First-principles data

Crystal	Symmetry	Case	Functional	Remark	Result
tetragonal Sr$_{2}$Pd$_{4}$ZnGe$_{3}$	P$\bar{4}$m2, tetragonal	on the lattice of Sr2Pd4ZnSi3	DFT (PBEsol)	-	bulk modulus B 119 GPa
monoclinic Ir$_{8}$Ni$_{3}$	C2/m, monoclinic	+1.5% uniaxial strain along [001]	optB88-vdW	-	D(E) averaged from about 0.4 eV below to about 0.4 eV above E$_{F}$ 1.221 states/eV per atom
trigonal IrNi$_{3}$Ag$_{6}$Al$_{2}$	P3m1, trigonal	-	AM05	doubtful: it includes the strain energy of another functional's geometry	ΔE$_{f}$ 0.10 eV per atom
Sn3PtS7Te	R3m	+3% uniaxial strain along [0001], other dimensions held	vdW-DF-C09	-	calculated lowest direct band-gap energy E$_{dir}$ 0.547 eV
Ti3Pt2NiSi3	Cm	-	DFT-LDA	doubtful: it includes the strain energy of another functional's geometry	energy difference ΔE with respect to the Imm2 ordered configuration 2.123 meV per atom
rhombohedral Ag$_{2}$TeCl$_{6}$	R$\bar{3}$, rhombohedral	R-3 order with 33% unlike pairs	HSE12s	doubtful: it includes the strain energy of another functional's geometry	energy relative to the R$\bar{3}$ ordering with 67% unlike pairs 18.44 meV per atom
Ni2MoGe2Si4	C222	-	DFT (PBEsol)	-	mean atomic volume 13.6 Å³ per atom
rhombohedral Nb$_{2}$RhCo$_{3}$	R$\bar{3}$m, rhombohedral	-	MACE-MPA-0 (machine-learned potential)	-	lowest optical phonon frequency at Γ (imaginary shown as negative) 18.54 cm-1